DFT results

compound, symmetry, theory, result
SrCP2, R-3m, GLLB-SC, directionally averaged hole effective mass (harmonic mean) 0.374 m₀
Ta2MoB6, R-3m, PET-OMAD-S (machine-learned potential), Debye temperature from elastic wave velocities 641.5 K